Calculated properties

We ran r²SCAN+rVV10 on ThCsS₃ [C2/m, #12] and found that its electron effective mass along [010] is 0.86 m_e, its conduction-band effective mass at 16° from the normal to the (001) plane is 1.5 m_e and its effective electron mass at 16° to the a direction is 3.1 m_e.
We ran r²SCAN on ZrCuYS₄ [Imma, #74] and found that its electron effective mass along [010] is 0.23 m_e, its effective electron mass in the c direction is 0.25 m_e and its effective electron mass in the a direction is 0.28 m_e.
When Ca₃P₂O₈ [R3̄m, #166] is calculated with r²SCAN, the ab-plane effective electron mass is 1.9 m_e and the effective electron mass in the c direction is 1.4 m_e.
When CsRbIn2Cl4 [P2/m] is calculated with r²SCAN+rVV10, the effective mass of conduction electrons along a direction inclined 5° to the reciprocal lattice vector a* is 0.65 m_e and the effective mass of electrons in the plane perpendicular to that direction is 0.49 m_e.